Task: estimate the r2SCAN+U result for Rb2Cu3O4 [No. 12].
Answer: net magnetic moment μ 0.00 μB per atom